Calculated properties

reaction Ir(MeCp)(chd)* → Ir(MeCp)* + chd* on Ir(211) precovered with 1.6 (MeCp) per nm², 1.82 nm² cell, chd: 1,3-cyclohexadiene by rev-vdW-DF2 (remark: this method missed its lab check on clean surfaces' barriers) => E$_{TS}$ relative to the gas-phase reactant -1.86 eV
reaction Ni(dmap)2* → Ni(CH3N(CH3)CH2C(CH3)O)(dmap)* + H* on Ni/Si-terminated NiSi(111) precovered with 3.9 I per nm², 1.54 nm² cell, dmap: 1-dimethylamino-2-propoxide by r2SCAN+rVV10//rev-vdW-DF2 (remark: the same calculation in rev-vdW-DF2 missed its lab check on clean surfaces' barriers; the saddle has no imaginary mode on a rigid slab; any barrier to entering the layer is left out) => E$_{TS}$ relative to the gas-phase reactant -1.92 eV
reaction Mo((CH3)3CN)2Cl2* → Mo((CH3)3CN)Cl2* + (CH3)3CN* on Mo(110) precovered with 2.3 (CH3)3CN per nm², lateral cell area: 1.75 nm² by rev-vdW-DF2 (remark: this method missed its lab check on clean surfaces' barriers; the barrier may be too high, as the path starts above the reactants' lowest state) => E$_{TS}$ relative to the gas-phase reactant -1.91 eV, change in transition-state energy from the clean surface, with both energies relative to the gas 3.19 eV
elementary step chd* → cyclo[CH$_2$CHCHCHCHCH]* + H* on Rh(111) with coadsorbed CH$_2$CHCH$_2$ at 3.0 per nm², 1.01 nm² cell, chd: 1,3-cyclohexadiene by RPBE//rev-vdW-DF2 (remark: the barrier may be too high, as the path starts above the reactants' lowest state; the layer rearranges into a higher form than its reference, and a lower one may exist; any barrier to entering the layer is left out) => E$_{TS}$ relative to the gas-phase reactant 1.90 eV
surface step Ti(C$_6$H$_6$)$_2$* → Ti(C$_6$H$_6$)* + C$_6$H$_6$* on Si-terminated C54-TiSi$_2$(111) with a preadsorbed Cl coverage of 8.8 nm⁻², lateral cell area: 1.82 nm² by optB88-vdW//rev-vdW-DF2 (remark: the same calculation in rev-vdW-DF2 missed its lab check on clean surfaces' barriers; the layer has a lower arrangement that the search missed; the barrier may be far too high, as the path may not begin at the reactant's lowest pose; the surface itself rearranges; the layer rearranges into a higher form than its reference, and a lower one may exist; may include a further rebuilding of the surface; any barrier to entering the layer is left out; DFT didn't follow the whole path) => E$_{TS}$ relative to the gas-phase reactant -1.49 eV
the reaction Al(EtCp)(CH3)2* → Al(EtCp)(CH3)* + CH3* on Al-terminated NiAl(100) by rev-vdW-DF2 (remark: this method missed its lab check) => E$_{TS}$ relative to the gas-phase reactant -2.37 eV
reaction Ru(chd)(CO)3* → Ru(CO)3* + chd* on Ru(10-15) precovered with 11.8 H per nm², 1.69 nm² cell, chd: 1,3-cyclohexadiene by rev-vdW-DF2 (remark: this method missed its lab check on clean surfaces' barriers; DFT didn't follow the whole path) => E$_{TS}$ relative to the gas-phase reactant -1.15 eV
reaction Co(iPr-dad)2* → Co(CH3CH(CH3)NCHCNCH(CH3)CH3)(iPr-dad)* + H* on Co/Si-terminated CoSi(100) precovered with 2.6 CH3 per nm², 1.56 nm² cell, iPr-dad: 1,4-diisopropyl-1,4-diazabutadiene by RPBE//rev-vdW-DF2 (remark: any barrier to entering the layer is left out) => E$_{TS}$ relative to the gas-phase reactant 1.54 eV
the reaction Si3H8* → SiH3SiH2* + SiH3* on Si-terminated TaSi2(10-12) precovered with 3.9 N(CH3)2 per nm², 1.53 nm² cell by RPBE//rev-vdW-DF2 (remark: the surface itself rearranges; the layer rearranges into a higher form than its reference, and a lower one may exist; only an estimate, as no saddle converged) => E$_{TS}$ relative to the gas-phase reactant 2.64 eV
the reaction ScCl3* → ScCl2* + Cl* on Al/Sc-terminated Al3Sc(111) precovered with 3.4 CH3CH(CH2)CH3 per nm², 1.16 nm² cell by RPBE//rev-vdW-DF2 (remark: the saddle has no imaginary mode on a rigid slab; the layer rearranges into a higher form than its reference, and a lower one may exist) => E$_{TS}$ relative to the gas-phase reactant 1.14 eV, change in transition-state energy from the clean surface, with both energies relative to the gas 2.26 eV
the reaction CuCl* → Cu* + Cl* on Al-terminated θ-CuAl2(001) precovered with 5.5 Cu per nm², 1.46 nm² cell by rev-vdW-DF2 (remark: this method missed its lab check on clean surfaces' barriers; the layer has a lower arrangement that the search missed; the surface itself rearranges; the layer rearranges into a lower form than its reference; a lower path, on which other bonds change too, may exist) => E$_{TS}$ relative to the gas-phase reactant -3.41 eV
the reaction Ru(acac)3* → Ru(CH3C(O)CC(CH3)O)(acac)2* + H* on Al-terminated RuAl(100) precovered with 1.9 CH3CH(CH2)CH3 per nm², 1.61 nm² cell, acac: acetylacetonate by RPBE//rev-vdW-DF2 (remark: any barrier to entering the layer is left out) => E$_{TS}$ relative to the gas-phase reactant 2.32 eV